DFT results

ordered Ge$_{1.25}$Si$_{0.75}$C (Pm, no. 6) was studied in PBE+rVV10L (remark: doubtful: it includes the strain energy of another functional's geometry), where its formation energy equals 0.45 eV/atom.

ordered WS$_{1.75}$Se$_{0.25}$ (Pm, no. 6) (-2.4% biaxial strain parallel to (001)) was studied in rVV10, where its computed band gap equals 0.86 eV.

Within PW91, TiZrPb$_{2}$O$_{6}$ (I4mm, no. 107) (remark: doubtful: it includes the strain energy of another functional's geometry) is found to have a formation energy of -2.43 eV/atom.

Within r2SCAN meta-GGA, W2MoO9 (Cmmm) (-2.25% biaxial strain in the (001) plane) (remark: doubtful) is found to have a mean electron effective mass of 0.26 m_e.